First-principles data

With MACE-MPA-0 (machine-learned potential), we obtain for Pb2TiZrO6 (P4mm) a ΔHf of -2.51 eV per atom.

With rSCAN, we obtain for ZrPtPd2 (Cmcm) (remark: doubtful: it includes the strain energy of another functional's geometry) a ΔHf of -0.95 eV per atom.

Calculations on the Ag-Zn-Al compound Ag4Zn2Al (I4/mmm, no. 139) with r2SCAN yield a ΔHf of 0.02 eV per atom.

With GAM, we obtain for Y4Si3Ge (Cm, no. 8) a ΔHf of -0.65 eV per atom.

Calculations on MgB2S4 (I4/m) with PET-OMat-S+D3(BJ) (machine-learned potential) yield a ΔHf of -0.74 eV per atom.

With PBEsol, we obtain for YZrCu2Ge2 (yttrium zirconium copper germanide) (P-6m2, no. 187) a ΔHf of -0.68 eV per atom.

Calculations on In2Sb2SeSTe4 (Cm, no. 8) with HSE06+D3(BJ) yield a ΔHf of -0.35 eV per atom.

With PET-OMat-S (machine-learned potential), we obtain for the Hf-Pd-Ag-Ga compound HfPdAgGa (F-43m, no. 216) a ΔHf of -0.40 eV per atom.